1. detachment of the CCH2CH2CHCHCH2CH2CH ring from Ru(cyclo[CCH2CH2CHCHCH2CH2CH])(CH2CHCH2)2* on Ru(0001), with the ring and Ru(CH2CHCH2)2 both remaining adsorbed: r²SCAN+rVV10//rev-vdW-DF2 (remark: the same calculation in rev-vdW-DF2 missed its lab check; the barrier may be far too high, as the path may not begin at the reactant's lowest pose) activation barrier relative to the adsorbed reactant 0.80 eV
2. vacuum-separated HfO2 (111) slab containing 3 cation planes and constructed from the non-centrosymmetric orthorhombic structure (space group Pca2_1), c as the polar axis, unpassivated: r²SCAN+rVV10 (remark: not checked against measurements) mean metal–ligand bond distance ⟨d⟩ in metal layer 1 numbered from the positive polar face 2.101 Å, mean metal–ligand bond distance ⟨d⟩ in metal layer 2 numbered from the positive polar face 2.123 Å, mean metal–ligand bond distance ⟨d⟩ in metal layer 3 numbered from the positive polar face 2.107 Å
3. Sn(NMe2)4 adsorbed on amorphous InGaZnO4 with 6.9 OH per nm², molecularly adsorbed at 0.86 per nm²: r²SCAN+rVV10 (remark: one small patch, and a learned potential made the glass; the surface is metastable, as it has a lower form; at best metastable, as a reacted form is lower in r2SCAN+rVV10) min. d(N–Ga), adsorbate N to surface Ga 2.05 Å, min. d(Sn–O), adsorbate Sn to surface O 2.16 Å, minimum H-bond length, surface O-H···N (H···acceptor distance) 1.68 Å, maximum change in Sn–N bond length upon adsorption 0.129 Å, maximum change in C–N bond length upon adsorption 0.032 Å, maximum change in C–H bond length upon adsorption -0.015 Å
4. interstitial H in a stack of monoclinic HfO2(010) between W(110) electrodes with 5.6 more O per nm², 3.3 angstrom beneath interface no. 1 within the electrode, 9.4×10¹³ per square centimetre: DFT (PBEsol) (remark: one site in one model) Q_Bader(H) -0.52 e
5. reaction Ir(acac)* → Ir(CH3C(O)CC(CH3)O)* + H* on Ir(111), acac: acetylacetonate: RPBE//rev-vdW-DF2 activation barrier relative to the adsorbed reactant 1.09 eV
6. gaseous GaF(OH), name: fluoro(hydroxo)gallium: binary-encounter-Bethe (BEB) theory on Hartree-Fock orbitals with an ωB97M-V threshold (remark: not checked against measurements) total electron-impact ionization cross section Q_ion(10 eV) 0.0256 Å², total electron-impact ionization cross section Q_ion(12 eV) 0.166 Å², total electron-impact ionization cross section Q_ion(15 eV) 0.434 Å², total electron-impact ionization cross section Q_ion(20 eV) 1.33 Å², total electron-impact ionization cross section Q_ion(30 eV) 2.92 Å², total electron-impact ionization cross section Q_ion(50 eV) 4.55 Å²
7. monoclinic Ga2O3, Ga-site Zn (ZnGa), charge +1, spin 1, on the Ga site with 4 O at a mean 1.84 Å, about Cs symmetry, nucleus: Ga with 6 O at 1.93 to 2.09 Å, 3.36 Å from the atom with the most spin, mean of 2 alike: PBEsol on HSE06 geometries (remark: the isotropic part lacks core polarization) ⁶⁹Ga isotropic hyperfine coupling -10.8 MHz, b(⁶⁹Ga) (axial hf term, A∥ = a + 2b) 0.17 MHz
8. pristine Mo(110), surface Mo atom (bonded to 10 Mo, and to S of the adsorbate; level with the adsorbate-free surface's top heavy atom; one of 3 alike) beside reacted HexSH (split into C6H13S (on Mo) and H (on Mo)), at a coverage of 0.89/nm²: r²SCAN on r²SCAN+rVV10 geometries (remark: other products may be lower) Q_Bader of Mo (ground state) 0.11 e, final-state partial charge on Mo from Bader analysis, including the charge of the core hole -0.33 e, highest minus lowest initial-state Mo 3d5/2 core-level shift (CLS) among like atoms 0.18 eV
9. a-Si3N4 with 4.3 NH2/nm² and 4.3 NH/nm², reaction [C5H7O2]* + Mo(CO)6 → [C5H7O2]Mo(CO)5* + CO at a full inhibitor layer of acetylacetone (enol) (bound by Hacac + NH2* → C5H7O2* + NH3; 3.4 per nm²), in-plane cell area 1.16 nm²: HSE06-D3(BJ)//r²SCAN+rVV10 (remark: not checked against measurements; its edge-sharing tetrahedra may be unusually reactive; one patch of a glass that a learned potential made; the slab has a lower form) ΔE_TS (vs. separated reactants) 0.68 eV, surface reaction barrier starting from the adsorbed state 1.19 eV, ΔE_r for forming the adsorbed products from the non-interacting reactants 0.34 eV, ΔE, separated reactants → separated products 0.27 eV
10. AlH2(Me-amd)* on Rh(111), Me-amd: N,N'-dimethylacetamidinate: optB88-vdW//rev-vdW-DF2 (remark: the same calculation in rev-vdW-DF2 missed its lab check; a bond is so stretched that an adsorbate may be little more than its pieces; some starts fell apart, so it may be short-lived) E_ad (negative = bound) -3.56 eV, formation energy relative to Al(s), CH4(g), NH3(g) and H2(g) 0.27 eV
11. Fe2O3(01-12) (α phase, bare surface), top Fe atom (originally bonded to 5 O) carrying 1 HCOO (the surface has 1 H on its O atoms), 1.35 nm² slab cell: r²SCAN+rVV10 net Bader charge on the Fe atom 1.84 e, summed ligand Bader charge -0.70 e, displacement of the Fe atom away from the surface 0.17 Å, shortest iron–surface bond length 1.86 Å, number of unbroken bonds between the Fe atom and the surface 5
12. isolated neutral C–Hg diatomic system, lowest state found, referenced to the free atoms: scalar-relativistic LDA (remark: not checked against measurements) E_int at R = 1.8 Å -1.103 eV, E_int at R = 2 Å -1.537 eV